When Ca3SnF2 (space group Cmcm) (at 0.5 gigapascals) is calculated with r2SCAN meta-GGA (remark: doubtful), the harmonic mean of the directional hole effective masses is 0.565 m0.
When hexagonal Y2O3 (space group P-3m1) (uniaxial strain ε = -2.4% along [1-100]) is calculated with DFT (PBEsol), the harmonic mean of the directional hole effective masses is 0.868 m0, the strain energy Es is 2.489 meV/atom and the uniaxial stress σ (positive in tension) is -2.562 GPa.
When C6H8N2O2Te (space group P2_1/c) is calculated with rVV10, the harmonic mean of the directional hole effective masses is 4.995 m0, the arithmetic mean of the Voigt and Reuss shear moduli is 5.41 GPa, the Young's modulus (Voigt–Reuss–Hill average) is 14.67 GPa and the νH is 0.355.
We ran r2SCAN meta-GGA on Ga4Al3P6As (space group R3m) (-1% biaxial strain in the (10-10) plane) and found that its harmonic mean of the directional hole effective masses is 0.341 m0, its strain energy Es is 2.506 meV/atom and its average in-plane stress (σxx + σyy)/2 (tensile > 0) is -1.893 GPa.
When SbGaO3 (space group Cm) is calculated with r2SCAN+rVV10 (remark: doubtful), the harmonic mean of the directional hole effective masses is 1.425 m0.
We ran DFT-LDA on Cd2BeS2Se (space group Imm2) and found that its harmonic mean of the directional hole effective masses is 0.303 m0.
When NaGaS2 (space group I-42d) is calculated with r2SCAN meta-GGA, the harmonic mean of the directional hole effective masses is 0.685 m0.
When WMo2Se4Te2 (space group P3m1) is calculated with r2SCAN+D3(BJ), the harmonic mean of the directional hole effective masses is 0.915 m0.
We ran WC on α-AgGaO2 (space group R-3m) (uniaxial strain ε = -0.8% along [0001]) (remark: doubtful) and found that its harmonic mean of the directional hole effective masses is 0.682 m0.
When Rb2I3BrF2 (space group Amm2) (Amm2 configuration, 0% heteroatomic pairs) is calculated with optB88-vdW, the harmonic mean of the directional hole effective masses is 1.105 m0.
We ran DFT-LDA on La2Te2S (space group R-3m) ((0001)-plane biaxial strain: +3%) and found that its harmonic mean of the directional hole effective masses is 1.533 m0.
When LaCr2AlO6 (space group R3) is calculated with TASK (remark: not the ground state; doubtful), the harmonic mean of the directional hole effective masses is 3.113 m0.
We ran N12 on Lu2ScAlO6 (space group C2/m) (uniaxial strain ε = -3% along [010]) and found that its harmonic mean of the directional hole effective masses is 1.124 m0.
When Pb4ZnS3Se2 (space group I4mm) is calculated with r2SCAN meta-GGA, the harmonic mean of the directional hole effective masses is 0.696 m0.
We ran r2SCAN+rVV10 on ordered Li0.5Na0.5TaO3 (space group Amm2) and found that its harmonic mean of the directional hole effective masses is 1.610 m0.
We ran r2SCAN meta-GGA on C9H9ClO3 (space group P2_1) (at 1 gigapascals) and found that its harmonic mean of the directional hole effective masses is 2.248 m0.
When PdPtSe2O6 (space group P-1) (uniaxial strain ε = -2% along [001]) is calculated with rSCAN, the harmonic mean of the directional hole effective masses is 2.150 m0.
When Zn2HfPbO6 (space group R3) is calculated with DFT (PBEsol), the harmonic mean of the directional hole effective masses is 1.715 m0.
We ran optB88-vdW on C16H6S6 (space group C2/c) (at 3 GPa) and found that its harmonic mean of the directional hole effective masses is 0.992 m0.
We ran vdW-DF-cx on KFeF6 (space group R-3) (remark: doubtful) and found that its harmonic mean of the directional hole effective masses is 4.726 m0.
We ran r2SCAN meta-GGA on CsMg4SbP2 (space group P4/mmm) (remark: doubtful: two programs disagree under PBEsol) and found that its harmonic mean of the directional hole effective masses is 1.596 m0.
We ran r2SCAN+rVV10 on KMnCl3 (space group Pm-3m) (-3% biaxial strain in the (111) plane, other dimensions held) (remark: doubtful) and found that its harmonic mean of the directional hole effective masses is 1.100 m0.
We ran BLYP on BaAgPSe4 (space group I-4) (using the BaAgPS4 cell parameters) (remark: doubtful) and found that its harmonic mean of the directional hole effective masses is 7.008 m0.
We ran DFT (PBEsol) on Cs2Mg2KTlTe4 (space group Cm) (sheared by +1.5% between the [100] and [010] axes) and found that its harmonic mean of the directional hole effective masses is 0.675 m0, its strain energy Es is 0.342 meV/atom and its tangential stress is 0.181 GPa.
We ran r2SCAN meta-GGA on Be3Hg2Zn3S8 (space group P3m1) and found that its harmonic mean of the directional hole effective masses is 0.772 m0.
We ran r2SCAN+D3(BJ) on C16H4Cl4N4 (space group P-1) (at 1.5 GPa) (remark: doubtful) and found that its harmonic mean of the directional hole effective masses is 1.519 m0.
We ran r2SCAN+rVV10 on Pb2GeBr6 (space group R-3m) and found that its harmonic mean of the directional hole effective masses is 1.775 m0, its arithmetic mean of the Voigt and Reuss shear moduli is 8.04 GPa, its Young's modulus (Voigt–Reuss–Hill average) is 20.80 GPa, its C11 is 34.33 GPa and its C12 is 12.05 GPa.
We ran rVV10 on C6H6BrN (space group P2_1/m) (at 6 gigapascals) (remark: doubtful) and found that its harmonic mean of the directional hole effective masses is 2.258 m0.
When Cs4Mg2Cd2Sb3As (space group Fmm2) (at 0.5 GPa) is calculated with DFT (PBEsol) (remark: doubtful: the gap is so narrow that the bands may be inverted), the harmonic mean of the directional hole effective masses is 0.376 m0.
When Si2CN4 (space group Aea2) (+0.5% uniaxial strain along [010]) is calculated with HSE06 hybrid DFT (remark: doubtful), the harmonic mean of the directional hole effective masses is 1.921 m0.
We ran r2SCAN meta-GGA on LiZn2ScO4 (space group I-42m) and found that its harmonic mean of the directional hole effective masses is 2.722 m0.
When C10H10Ru (space group Pnma) (+1.5% shear strain between [100] and [001]) is calculated with r2SCAN+D3(BJ), the harmonic mean of the directional hole effective masses is 4.692 m0, the strain energy Es is 0.054 meV/atom and the tangential stress is 0.120 GPa.